Calculations on the reaction Mo(MeCp)(CO)2(NO) → Mo(CO)2(NO)* + MeCp* (opening one of the surface's Si-Si bonds; Mo(MeCp)(CO)2(NO) = dicarbonyl(methylcyclopentadienyl)(nitrosyl)molybdenum) on silicon (100) surface, 2×1 dimer reconstruction, with one hydrogen atom on each dimer atom (lateral cell area: 1.18 nm²) with optB88-vdW//r2SCAN+rVV10 (remark: r2SCAN+rVV10 missed its lab check on barriers; a lower path may exist) yield an activation barrier from the adsorbed state of 2.73 eV and an energy of the transition state with respect to the separated reactants of 2.01 eV. Calculations on the W + Os system (two neutral atoms in free space) (lowest-energy electronic state found) with scalar-relativistic r2SCAN yield an energy difference ΔE between the second-lowest and lowest electronic configurations found at a separation of 1.8 Å of 0.14 eV and an energy difference ΔE between the second-lowest and lowest electronic configurations found at a separation of 2 Å of 0.09 eV. Calculations on the gas-phase dissociative electron attachment e⁻ + RhH(chd) → Rh(chd) + H⁻ (chd: 1,3-cyclohexadiene) with PBE0-D3(BJ)//ωB97X-D3(BJ) (remark: not checked against measurements) yield a 0 K thermochemical limit for the reaction of 2.32 eV. Calculations on Si2Cl6 adsorbed on Si-terminated C54-TiSi2(111) with r2SCAN+rVV10//rev-vdW-DF2 (remark: the same calculation in rev-vdW-DF2 missed its lab check) yield a ΔE_ads (negative for stable adsorption) of -0.50 eV and a ΔEf (vs. HCl(g), SiH4(g), H2(g)) of -5.42 eV. With optB88-vdW//r2SCAN+rVV10, we obtain for the reaction O-H* + HfCp2Me2 → O-Hf(C5H5)2Me* + CH4 (HfCp2Me2 = bis(cyclopentadienyl)dimethylhafnium) on a-Ta2O5 (4.7 OH/nm²) (lateral cell area: 1.27 nm²) (remark: r2SCAN+rVV10 missed its lab check on barriers; one patch of a glass that a learned potential made; the saddle covers only part of the step; the slab has a lower form) an activation barrier from the adsorbed state of 0.41 eV and an energy of the transition state with respect to the separated reactants of -1.07 eV. With B2GP-PLYP-D3(BJ)//ωB97X-D3(BJ), we obtain for the F-loss channel forming SiHBr⁻ in DEA to gaseous SiHFBr (remark: not checked against measurements) a 0 K thermochemical limit for the reaction of 3.85 eV. Calculations on an Hf3≡O• dangling bond near the a-HfO2/1L MoS2 interface (in the amorphous HfO2, 2.0 Å away from interface 1) with HSE06+D3(BJ) (remark: one site in one model; the carrier is trapped on other atoms nearby) yield a spin-only total magnetic moment of the supercell, charge state 0 of 1 μB, a d_min of the O atom (bond to Hf, q = 0) of 2.122 Å, a q_IAO(O), charge state 0 of -0.87 e and a largest atomic Hirshfeld spin population, on O, charge state 0 of 0.79 μB. With ωB97M-V without VV10//ωB97X-D3(BJ), we obtain for gaseous BMe2(OSiMe3) (name: dimethyl(trimethylsiloxy)borane) a μ of 1.04 D. Calculations on Cr on Si's site in alpha-quartz SiO2 (P3221) with HSE (remark: a charge may not be stable; the carriers may be the host's own; this method missed its lab check) yield an upper limit of the stable charge-state range of 2 e. Calculations on the gas-phase dissociation SnH2(OH) → SnH2 + OH with r2SCAN-D4//ωB97X-D3(BJ) (remark: not checked against measurements) yield a bond dissociation energy at 0 K of 2.85 eV. Calculations on N occupying the oxygen site in amorphous 1:1:2 In-Ga-Zn oxide (at an O site originally bonded to In at 2.04 Å, Zn at 2.07 Å, Zn at 2.10 Å, In at 2.17 Å, Fermi level at the conduction band minimum, against ½N2 and ½O2) with HISS (remark: a learned potential made the glass; not checked against measurements, and a related check on crystals missed; a single hole may be bound too weakly; one site in one model) yield a formation energy at charge 0 of 4.67 eV. With HISS, we obtain for one added water molecule (whole or as two hydroxyls) in amorphous In-Zn oxide (In:Zn = 5:1) (at a site beside a void where it rests at charge 0 as two hydroxyls, with O bonded to In at 2.14 Å, In at 2.16 Å, and O bonded to In at 2.29 Å, In at 2.29 Å, In at 2.34 Å, Fermi level at the conduction band minimum, against water vapour) (remark: a learned potential made the glass; not checked against measurements, and a related check on crystals missed; without dispersion; one site in one model; includes a lasting rearrangement of the glass) a formation energy at charge 0 of -1.09 eV. Calculations on the gas-phase reaction SnCl2(NHMe2) → SnCl2 + HNMe2 with CCSD(T)//PBE0-D3(BJ) (remark: not checked against measurements) yield a bond strength as the dissociation enthalpy at T = 298 K of 113.7 kJ mol⁻¹. With DFT-LDA, we obtain for La-doped tetragonal (P42/nmc) HfO2 with La on 6.25% of cation sites and compensating vacancies on 1.56% of O sites (Hf30La2O63 SQS supercell, one configuration, matched to the polar phase's (111) plane at 0% biaxial strain, own lowest-energy orientation) (remark: not checked against measurements; the tetragonal cell is distorted, and is tetragonal only on average) a calculated E_gap (counting any defect levels) of 4.14 eV. With r²SCAN, we obtain for alpha′-InAg3 (remark: not checked against measurements) an Ag-s fraction of the projected DOS at the Fermi energy of 18 %, an Ag p-state weight in the summed PDOS at EF of 10 %, an Ag d contribution to the projected density of states at the Fermi level of 14 %, an In-s fraction of the projected DOS at the Fermi energy of 9 % and an In p-state weight in the summed PDOS at EF of 49 %. Calculations on a V_In center in ZnGaInO4 (P2/m) (Ga and Zn ordered in rows, charge -1, spin 1, on the In site with 6 O at a mean 2.19 Å, about C2h symmetry) with DD-PBE0 on HSE06 geometries (remark: this charge is never the stable one) yield a net unpaired spin on all gallium atoms combined of 0.00 electrons, a net unpaired spin on all indium atoms combined of -0.02 electrons, a net unpaired spin on all oxygen atoms combined of 2.01 electrons and a net unpaired spin on all zinc atoms combined of 0.01 electrons. With rev-vdW-DF2, we obtain for the ring species cyclo[CCHCH2CH2CHCHCHCH] adsorbed on Si-terminated IrSi(011), axes ordered b < a < c a shortest interfacial C–Ir bond, adsorbate C to surface Ir of 2.08 Å, a shortest interfacial C–Si bond, adsorbate C to surface Si of 1.90 Å and a longest C–C bond in the adsorbed species of 1.55 Å. With B2GP-PLYP-D3(BJ)//ωB97X-D3(BJ), we obtain for gaseous MoCp(NH2)2 (name: diamido(cyclopentadienyl)molybdenum) (remark: a ground state's spin is unsure) an electronic energy difference E(doublet) − E(quartet) of 0.03 eV. With r²SCAN, we obtain for a Zn atom (bonded to 4 O; 3.59 Å from the defect) at an O vacancy holding one H (charge -1; as H on metal; the missing O was bonded to 1 In and 3 Zn; nearest metals Zn at 1.5 Å, Zn at 1.8 Å, In at 2.0 Å, Zn at 2.5 Å and Zn at 3.1 Å) in indium zinc oxide (amorphous, 1 In per 3 Zn) (remark: not checked against measurements; a learned potential made the glass; it may ionize in a larger cell; metals trap two of the electrons, and in HSE06 such forms are almost never as stable as charge +1; without the cell's charged background, about 0.2 eV higher per unit of positive charge; with the core hole its sign may differ) a ΔEB(Zn 1s, initial state) with respect to the pristine-film Zn average of -0.03 eV and an initial-state ΔBE(Zn 1s) vs. the same atom without the defect of -0.04 eV. Calculations on the ISF lying in the (111) plane of GaP (F-43m) (3% compressive strain normal to the plane, including the work done against the constant normal stress, periodic repeat of 52 Å) with r²SCAN (remark: not checked against measurements; a shift away from the gap comes only from the repetition) yield a calculated band gap reduction of 0.061 eV, a valence band edge shift with respect to the perfect crystal of -0.010 eV and a CBM shift relative to the perfect crystal of -0.071 eV. Calculations on a wurtzite-phase AlN (0001) layer between two grounded V-terminated VN (111) contacts (8 cation planes thick, rock-salt VN strained to fit the film, abrupt single-domain model, at the interface that the polarization points toward) with r2SCAN+rVV10 (remark: not checked against measurements; the electrode is strained by up to 5.6%; an electrode reconstructed) yield a d(outermost film cations–first electrode plane) of 2.54 Å, a buckling Δz of the first electrode plane of 0.43 Å, an areal charge density σ of the nearer electrode half from Bader analysis of -1.50 e/nm², a Bader atomic charge averaged over the film's outermost N atoms of -2.41 e and a maximum height of the film's N atoms above its outermost cation plane of -0.61 Å. Calculations on bis(ethylcyclopentadienyl)ruthenium adsorbed on a full inhibitor layer of bis(dimethylamino)dimethylsilane (bound by SiMe2(NMe2)2 → SiC6H17N2* + ½ H2; 0.7 per nm²) on bare (0001) face of cobalt (lateral cell area: 1.47 nm²) with transition-state theory on rev-vdW-DF2//r2SCAN+rVV10 (remark: not checked against measurements; the inhibitors move aside, over an unknown barrier; with estimated vibrations) yield an Arrhenius activation energy of molecular desorption at 250 °C of 0.63 eV, a log10 k_des (k_des in s⁻¹) for desorption of the intact molecule at 150 °C of 10.6, a log10 k_des (k_des in s⁻¹) for desorption of the intact molecule at 250 °C of 12.1 and a log10 k_des (k_des in s⁻¹) for desorption of the intact molecule at 350 °C of 13.1. With rev-vdW-DF2, we obtain for CHCHC(CC)CHCHCC(a) → CCHC(CC)CHCHCC(a) + H(a) on the Ru(0001) facet (remark: this method missed its lab check) an activation energy (Ea) relative to the adsorbed reactant state of 0.50 eV. With ωB97M-V//ωB97X-D3(BJ), we obtain for the breakup of the free negative ion VH4⁻ into VH3⁻ and H fragments (remark: not checked against measurements) an E_diss at 0 K of 2.64 eV. With HSE06 ΔSCF on r2SCAN geometries, we obtain for an O atom (neighbours Zn at 1.98 Å (which has 4 O), In at 2.14 Å (5 O), In at 2.20 Å (5 O), In at 2.27 Å (6 O); 2.69 Å from the defect) at an O vacancy holding one H (charge +1; as H on metal; the missing O was bonded to 3 In and 1 Ga; nearest metals Ga at 1.8 Å, In at 2.2 Å, In at 2.3 Å, In at 2.3 Å and In at 3.4 Å) in amorphous InGaZnO_x (In/Ga/Zn molar ratio 5/1/3) (remark: not checked against measurements; a learned potential made the glass; without the cell's charged background, about 0.2 eV higher per unit of positive charge) a ΔEB(O 1s) with respect to the pristine-film O average of 0.13 eV. With HSE06 on r2SCAN+rVV10 geometries, we obtain for ZrO2 (polar orthorhombic, Pca2_1) co-doped with La on 6.25% and Al on 6.25% of cation sites, with charge-compensating vacancies on 3.12% of the O sublattice (stress-free boundary conditions, one quasirandom Zr28La2Al2O62 simulation cell, whole-cell polarization switching that swaps polar and spacer layers) (remark: not checked against measurements; the polar phase is strongly distorted; includes an atom's hop to another site) a transition-state energy for polarization switching, relative to the initial polar state of 34.5 meV per formula unit. With transition-state theory on r2SCAN-D4//PBE0-D3(BJ), we obtain for the gas-phase reaction MoOBr4 + H2 → Mo(O)HBr3 + HBr (remark: not checked against measurements) a log10 of the rate per molecule in s⁻¹ at a co-reactant partial pressure of 100 Pa and 200 °C of -8.5, a log10 of the rate per molecule in s⁻¹ at a co-reactant partial pressure of 100 Pa and 300 °C of -6.3 and a log10 of the rate per molecule in s⁻¹ at a co-reactant partial pressure of 100 Pa and 400 °C of -4.8. Calculations on MoBr2 adsorbed on Si-terminated tetragonal MoSi2(112) precovered with 12.1 O per nm² (1.24 nm² cell) with RPBE//rev-vdW-DF2 (remark: the same calculation in rev-vdW-DF2 missed its lab check on clean surfaces; the surface itself rearranges; a bond is so stretched that an adsorbate may be little more than its pieces; the layer has a lower arrangement that the search missed; may include a further rebuilding of the surface) yield a ΔEf (vs. Mo(s), HBr(g), H2(g)) of -0.15 eV and a change in adsorption energy relative to the clean surface (positive = weaker binding) of 2.44 eV. With HISS, we obtain for an Os_Zr center in m-ZrO2 (net spin moment: 1 μB for charge -3, 0 μB for charge -4, metastable defect configuration for charge -4) (remark: one charge is never the lowest (negative U); it has rearranged away from the named sites; the host also self-traps holes; such values missed their lab check) a FWHM at 0 K of the luminescence from hole capture by a centre of charge -4 of 0.52 eV. With rev-vdW-DF2, we obtain for CF on Ir(111) with one fcc-hollow O per four surface Ir atoms in a (2×2) arrangement (associative (non-dissociative) adsorption at 0.98 nm⁻²) (remark: not checked against measurements; at best metastable, as a reacted form is lower in r2SCAN+rVV10; a bond of the surface opens) a binding energy to the surface (negative if bound) of -5.42 eV. Calculations on a freestanding (111) thin film (t = 1.81 nm) of Pt (Fm-3m) (8-layer slab at 300 K, current in the [10-1] direction) with GGA-PBEsol (remark: not checked against measurements) yield a G_ball/W (ΔEF = -0.2 eV) of 43.3 G₀/nm, a G_ball/W (ΔEF = -0.1 eV) of 46.0 G₀/nm, a G_ball/W (ΔEF = +0.1 eV) of 38.1 G₀/nm and a G_ball/W (ΔEF = +0.2 eV) of 32.0 G₀/nm. Calculations on an O atom (bonded to 4 Zn at 1.94 to 1.99 Å) in amorphous In-Ga-Zn oxide (In:Ga:Zn = 3:1:2) (defect-free, quenched sample 3) with HSE06 on r2SCAN geometries (remark: such values missed their lab check; a learned potential made the glass; the sign means little, as η is near 1) yield a ¹⁷O quadrupolar coupling constant C_Q of 0.75 MHz.